1. Ta2N [P-31m], Cr_Ta, 1-in-18 replacement: HSE06 hybrid DFT density of states within about 0.4 eV of the Fermi level 0.279 states/eV per atom, spin polarisation near the Fermi level 13.42 %, net spin moment of the cell 2.238 μB, largest spin moment on one atom 2.641 μB
2. TaW3Se6Te2 [P3m1], As_Se (site 6 of 6), 1-in-18 replacement: r2SCAN+D3(BJ) lattice constant a 3.394 Å, lattice constant c 26.41 Å, mean distance from the doped site to its 3 nearest neighbours 2.536 Å, change in volume per atom -0.518 %
3. VW2CN2(11-20) slab [P-6m2], 8.5 Å thick layer: DFT (PBEsol) density of states within about 0.2 eV of the Fermi level 0.425 states/eV per atom
4. V4Cr5(110) slab [I4/mmm], 12.2 Å thick layer: HISS work function 4.9 eV